Calculated properties

| crystal | space group | system | functional | result |
|---|---|---|---|---|
| GeRuO4 | Cmmm, orthorhombic | temperature: 300 | r2SCAN meta-GGA | r2SCAN BTE 4ph share of heat-carrying phonon scattering at room temperature 2.8 %; Λ at κ_cum/κL = 0.5 (r2SCAN phonon BTE, 300 K) 87.9 nm; lattice thermal conductivity enhancement on isotopic purification at room temperature (r2SCAN) 5.8 % |
| KGaO2 | Pbca | temperature: 300 | r2SCAN meta-GGA | r2SCAN BTE 4ph share of heat-carrying phonon scattering at room temperature 28.2 %; Λ at κ_cum/κL = 0.5 (r2SCAN phonon BTE, 300 K) 7.9 nm |
| CdMnS2 | P3m1, trigonal | temperature: 300 | r2SCAN meta-GGA | r2SCAN BTE 4ph share of heat-carrying phonon scattering at room temperature 25.6 %; Λ at κ_cum/κL = 0.5 (r2SCAN phonon BTE, 300 K) 99.4 nm |
| Zn4B6O13 | I-43m | temperature: 300 | r2SCAN meta-GGA | r2SCAN BTE 4ph share of heat-carrying phonon scattering at room temperature 5.7 % |